Computed values

* ordered Ba0.5Sr0.5Cl2 (space group No. 166): hybrid DFT (HSE06) calculated minimum direct band gap 6.77 eV, calculated band gap with SOC 6.71 eV
* AcZnPa2N5 (space group I4/mcm): DFT (r2SCAN) calculated minimum direct band gap 1.10 eV, calculated band gap with SOC 0.84 eV
* Pa2Se5 (protactinium selenide) (space group No. 15): r2SCAN+rVV10 calculated minimum direct band gap 0.14 eV, calculated band gap with SOC 0.00 eV
* ordered Mg0.5Cd0.5Se (space group No. 8): hybrid DFT (HSE06) calculated minimum direct band gap 2.48 eV, calculated band gap with SOC 2.38 eV
* Ba10N5ICl4 (space group No. 166): hybrid DFT (HSE06) calculated minimum direct band gap 1.90 eV, calculated band gap with SOC 1.88 eV, calculated SOC-corrected minimum direct gap 1.88 eV
* K2Zr(BO3)2 (space group No. 166): GW (G0W0@r2SCAN) calculated minimum direct band gap 6.53 eV, spectral weight of the quasiparticle peak at the VBM 0.78, quasiparticle renormalization factor Z at the CBM 0.83, calculated band gap with SOC 6.53 eV, calculated SOC-corrected minimum direct gap 6.53 eV
* Pb3(AsO4)2 (space group P21/c): hybrid DFT (HSE06) calculated minimum direct band gap 4.74 eV, calculated band gap with SOC 4.42 eV, calculated SOC-corrected minimum direct gap 4.44 eV
* NiSeO3·2H2O (space group P21/c): hybrid DFT (HSE06) calculated minimum direct band gap 5.52 eV
* KTl2Np3O12 (space group R-3m): hybrid DFT (HSE06) calculated minimum direct band gap 2.29 eV, calculated band gap with SOC 1.98 eV, calculated SOC-corrected minimum direct gap 1.98 eV
* Rb2AuH3 (space group C2/c): hybrid DFT (HSE06) calculated minimum direct band gap 1.87 eV, calculated band gap with SOC 1.80 eV, calculated SOC-corrected minimum direct gap 1.84 eV
* K3TaTeSe3 (space group No. 160): hybrid DFT (HSE06) calculated minimum direct band gap 2.74 eV, calculated band gap with SOC 2.56 eV, calculated SOC-corrected minimum direct gap 2.56 eV
* ZnInCrS4 (space group Imma): DFT (r2SCAN) calculated minimum direct band gap 1.77 eV